DFT results

According to r²SCAN with semicore states, an O atom (bonded to 1 In, 1 Ga and 1 Zn at 1.81 to 2.14 Å) in amorphous InGaZnO4 (cooled at 270 K/ps) (defect-free, quenched sample 6) (remark: such values missed their lab check; a learned potential made the glass) has a quadrupole coupling C_Q of ¹⁷O of -4.03 MHz.